DFT results

With r2SCAN+U, we obtain for Mg4O5W (space group R-3m, no. 166) (remark: the magnetic order is undecided) a net moment of 0.00 μB per atom.
With r2SCAN, we obtain for Co9Fe3Si4 (space group I4/mmm, no. 139) a largest atomic moment of 3.02 μB, a magnetisation of 1.41 T, a size of the spin polarisation at Fermi level of 98 % and a lead of parallel spins over the best other order of 140 meV per magnetic atom.